{"compound": "Zn in place of one Cu atom 5.4 Å below the Cu(100) surface", "method": "rev-vdW-DF2", "remark": "this method missed its lab check on pure metals", "substitution energy (Zn taken from solid Zn, Cu returned to solid Cu) [eV]": -0.24}
{"compound": "orthorhombic ZrO2", "space_group": "Pca21", "system": "point defect Ce(Zr)", "method": "HSE06", "remark": "a further charge may be stable; not checked against measurements", "highest stable charge [e]": 0.00}
{"compound": "amorphous indium-gallium oxide (1:5 In:Ga)", "system": "O atom (bonded to 3 Ga; to 2 Ga without the defect; 3.98 Å from the defect) at an O vacancy holding two H (charge +2; as one H on metal and a hydroxyl; the missing O was bonded to 1 In and 2 Ga; nearest metals Ga at 1.8 Å, Ga at 1.9 Å, In at 2.5 Å, Ga at 3.2 Å and Ga at 3.6 Å)", "method": "LAK on r²SCAN geometries", "remark": "such values missed their lab check; a learned potential made the glass", "quadrupole coupling C_Q of ¹⁷O [MHz]": 5.40}
{"compound": "transition state of the gas-phase addition Nb((CH3)3CN)(N(CH3)2)3 + Si2H6 → Nb(SiH3NC(CH3)3)(N(CH3)2)3(SiH3)", "system": "singlet PES", "method": "ωB97X-D3(BJ)", "magnitude of the imaginary frequency [cm-1]": 229, "Nb-Si distance (additional bond between the two reactants) [Å]": 2.90, "Nb-Si Mayer bond order (additional bond between the two reactants)": 0.26, "total Hirshfeld charge on the first reactant's atoms [e]": 0.28}
{"compound": "BH(a) → B(a) + H(a) dissociation step on the Pt(111) facet", "method": "rev-vdW-DF2", "B-H distance in the transition state (breaking bond) [Å]": 1.69, "magnitude of the transition state's imaginary frequency (rigid slab) [cm-1]": 467, "net Bader charge on the adsorbate in the transition state [e]": 0.74, "zero-point correction to the forward barrier [eV]": -0.06}
{"compound": "H_O (one H on an O site) in amorphous In-Ga-Zn oxide with In:Ga:Zn = 4:2:3", "system": "mean across sites", "method": "HSE06 + transition-state theory with r²SCAN prefactors", "remark": "a learned potential made the glass; not checked against measurements; in r2SCAN it would probably ionise first at some sites", "log10 of the lowest-barrier hop's rate per second (charge +1, H moves among the metals, at 100 °C)": -9.6, "log10 of the lowest-barrier hop's rate per second (charge +1, H moves among the metals, at 250 °C)": -3.0, "log10 of the lowest-barrier hop's rate per second (charge +1, H moves among the metals, at 400 °C)": 0.6}
{"compound": "water attack on the SiF2-NH Si-N bond of the cyclic silicon nitride cluster SiF2NH(SiH2NH) in aqueous solution", "system": "extra explicit H2O: 3, medium: pure water, mechanism: associative", "method": "r²SCAN-D4/SMD//B3LYP-D4", "remark": "this method missed its lab check", "Gibbs energy of the product complex relative to the separated reactants (25 °C) [kJ/mol]": -125.7}
{"compound": "initially bare Al(110), then modified (added O: 2.2 per nm²)", "system": "recoil ejection of AlO from the surface, kick along the outward normal to the group AlO as a whole with ligands that it shared with its neighbours, which has 6 Al-Al, 1 Al-O and 2 O-Al bonds to the surface and whose Al lies 1.29 Å below the highest atom, 0.90 nm² cell at 0 K, one trajectory after a recoil of 8.59 eV", "method": "r²SCAN molecular dynamics", "gain in potential energy (at 108.7 fs) [eV]": 5.78, "gain in potential energy (at 147.5 fs) [eV]": 5.90, "gain in potential energy (at 150.5 fs) [eV]": 5.68, "gain in potential energy (at 153.5 fs) [eV]": 5.49, "gain in potential energy (at 156.5 fs) [eV]": 5.37}
{"compound": "amorphous H12Si108 (a-Si:H, 10 at.% H)", "system": "reaction Si-Si + CH3OH → Si-OCH3 + H-Si of one molecule with one Si-Si bond, scission of a representative 2.36 Å Si–Si bond, attacked end attached to 4 Si, leaving end to 4 Si at 88°, 102° and 111° relative to the scissile bond", "method": "r²SCAN+rVV10", "remark": "barely checked against measurements; a learned potential made the glass; probably about 0.2 eV too low, to judge by coupled cluster on molecules; the highest of 3 saddles", "activation barrier (from the molecule's lowest state beside the bond) [eV]": 3.02}
{"compound": "Ge-for-Cu substitution in amorphous Cu50Zr50", "system": "mean value over the sites sampled", "method": "PBEsol on r²SCAN geometries", "remark": "not checked against measurements; a learned potential made the glass; only 2 sites gave a value; sites were chosen for an easy hop of the host's atom", "binding energy to a neighbouring Cu vacancy (positive if they attract) [eV]": 0.05}
{"compound": "MoOI2 adsorbed on tetragonal MoSi2(110) with mixed Mo/Si termination", "method": "r²SCAN+rVV10//rev-vdW-DF2", "remark": "the same calculation in rev-vdW-DF2 missed its lab check", "adsorption energy (negative if bound) [eV]": -5.31, "formation energy (against Mo(s), HI(g), H2O(g) and H2(g)) [eV]": -4.50}
{"compound": "second transition state in the aqueous cleavage of the Ge-O bond of Ge(OH)F2-OSiH3 (a cluster model of SiGe's oxide) by HCl", "system": "3 further explicit waters, etchant at 1 mol/L, its parts already together, associative path; at this point: Ge-O forms and H transfer", "method": "ωB97M-V/SMD//B3LYP-D4", "Ge-O Wiberg bond order (bond to the leaving group)": 0.70, "intrinsic atomic orbital charge on the central Ge [e]": 1.66, "intrinsic atomic orbital charge on the leaving O [e]": -0.98}
{"compound": "pristine (001) facet of C54-type TiSi2", "system": "C atom (in C3H8N; bonded to 3 H and N) of reacted Ti(NEtMe)4 (split into C9H24N3Ti (on Si and Ti) and C3H8N (on Ti)), at a coverage of 0.64/nm²", "method": "RPBE ΔSCF on r²SCAN+rVV10 geometries", "remark": "not checked against measurements; the thin slab distorts; the surface is metastable, as it has a lower form; other products may be lower", "core-level C 1s binding-energy shift (relative to C bonded to 3 H and N in gaseous Ti(NEtMe)4, a mean over 4 such atoms, after adding the adsorbate-free surface's work function) [eV]": -1.75}
{"compound": "N diffusion along the Σ5 (001) twist grain boundary in fcc Rh", "method": "PBEsol", "remark": "the same calculation in r2SCAN missed its lab check", "energy of the substitutional N above the most stable state of N there [eV]": 0.70, "energy of the interstitial N above the most stable state of N there [eV]": 0.00}
{"compound": "diamond-cubic Ge", "space_group": "Fd-3m", "system": "point defect Se(Ge), energetically preferred configuration in each charge state", "method": "HSE06", "transition level above the valence band top at a hydrostatic volume change of -1.5% (+1/0) [eV]": 0.520, "transition level above the valence band top at a hydrostatic volume change of +1.5% (+1/0) [eV]": 0.465, "transition level above the valence band top at -2% biaxial strain in the (001) plane (+1/0) [eV]": 0.422, "transition level above the valence band top at +2% biaxial strain in the (001) plane (+1/0) [eV]": 0.254, "transition level above the valence band top at -1% strain under uniaxial stress along [110] (+1/0) [eV]": 0.430, "transition level above the valence band top at +1% strain under uniaxial stress along [110] (+1/0) [eV]": 0.430}
{"compound": "V_O–N complex near the a-SiO2/a-InGaZnO4 interface", "system": "d_int = 2.2 Å (in a-InGaZnO4, from interface #2)", "method": "r2SCAN", "remark": "one site in one model; the defect moves or rebonds away from this site; an unsure charge correction; a lower structure may be missing; the passivant doesn't stay bonded at the defect; includes a wider rearrangement of the stack; not checked against measurements", "binding energy (positive if bound) relative to a free N atom (Fermi level at the VBM of amorphous InGaZnO4) [eV]": 5.50, "binding energy (positive if bound) relative to a free N atom (Fermi level at mid-gap of amorphous InGaZnO4) [eV]": 3.36}